transition-state theory on optB88-vdW//r2SCAN+rVV10 predicts that the reaction Cu(dmap)2 → Cu(dmap)* + dmap* (Cu(dmap)2 = bis(1-dimethylamino-2-propoxo)copper) at a full inhibitor layer of aniline (bound by aniline → C6H6N* + ½ H2; 4.5 per nm²) on bare (100) face of TiN (10 Pa gas pressure, 1.78 nm² cell) (remark: not checked against measurements; a surface atom is drawn up, over an unknown barrier; from a constrained structure, not a true saddle; with estimated vibrations) has a log10 of the reaction probability per collision (250 °C) of -43.4.